Calculated properties

When K2Hg2(SO3)Cl4 (P21/m, No. 11) is calculated with r²SCAN, the position of the strongest infrared absorption band is 1001 cm^-1, the band strength A of the most intense IR absorption is 670 km/mol, the total infrared absorption intensity is 3496 km/mol and the largest ωLO among the polar modes is 1195 cm^-1.

When Mg2ZnF6 (Pnnm, No. 58) is calculated with r²SCAN, the position of the strongest infrared absorption band is 378 cm^-1, the band strength A of the most intense IR absorption is 359 km/mol, the total infrared absorption intensity is 2219 km/mol and the largest ωLO among the polar modes is 582 cm^-1.